Computed values

Ta3Te2S4, nanosheet by DFT-PBEsol => near-Fermi-level density of states (DOS, window half-width ≈ 0.4 eV) 0.469 states/eV per atom
ZrTiN2 [P-6m2], (11-20)-oriented surface, 7.6 Å thick film by DFT-PBEsol => surface energy σ 2.80 J m⁻²
Al2PAs [R3m], As-site Se, +1.5% biaxial strain in the (0001) plane (cubic {111}), 1 in 7 substituted by DFT-PBEsol => ΔE_sub 0.24 eV
In2Ga3AlP6 [P3m1], neutral vacancy on the Ga sublattice (site 2 of 3), 36-atom cell, μi = μi(pure element) by DFT-PBEsol => defect formation energy 4.43 eV
zinc-blende MgSe [F-43m] by MACE-MPA-0 (machine-learned potential) => ΔEf -1.26 eV per atom [experiment: MgSe (rocksalt, Fm-3m): formation enthalpy -272.3 kJ/mol (298 K)]
Ge2BiSbTe5 [Cm] by DFT-r2SCAN (remark: doubtful: the k-mesh, or the interpolation on it, may be too coarse) => volume per atom 32.9 Å^3/atom
Nb2GaC MAX phase [P6_3/mmc], neutral Ga self-interstitial, 32-atom cell, μi = μi(pure element) by DFT-r2SCAN (remark: doubtful) => defect formation energy 1.22 eV
LiIrAl2 [Fm-3m], neutral vacancy on the Ir sublattice, 32-atom host supercell by DFT-PBE => mean outward relaxation of the nearest neighbours around the defect 0.076 Å, maximum host-atom displacement Δr_max 0.076 Å
Ag2SnTe3 [Imm2], (100) surface, 6.8 Å film by DFT-PBEsol => work function 4.97 eV
GeSSe [Cc], Sb substituting for Se, 25% Sb by DFT-PBEsol => calculated largest energy gap near the Fermi level 0.210 eV, calculated occupied-unoccupied gap 0.000 eV
Ga4Sb3As [P-43m] by SevenNet-0 (machine-learned potential) => Γ-point frequency of the computational cell's topmost phonon branch 186.5 cm^-1, enthalpy of mixing ΔH_mix from the F-43m end members GaSb and GaAs 12.66 meV per atom
GaB6As [C2], neutral B vacancy (site 12 of 12), 32-atom cell by DFT-r2SCAN => mean outward relaxation of the nearest neighbours around the defect -0.095 Å, maximum host-atom displacement Δr_max 0.669 Å
Cd2SSe [P3m1] by LAK => calculated bandgap energy 1.59 eV
3C-SiC [F-43m], neutral vacancy on the Si sublattice, 54-atom supercell, Si-rich conditions by DFT-r2SCAN (remark: doubtful: it includes the strain energy of another functional's geometry) => defect formation energy 7.80 eV
BiSb3Te6, I substituting for Te (site 5 of 6) in a sheet, 1 in 12 by DFT-PBEsol => calculated largest energy gap near the Fermi level 0.498 eV, calculated occupied-unoccupied gap 0.000 eV
cinnabar-type HgTe, (10-10)-oriented surface, 5.5 Å thick film by PBEsol+D3(BJ) => calculated min. direct gap 0.597 eV [experiment: bulk HgTe (F-43m): band gap 0.0 eV (300 K)]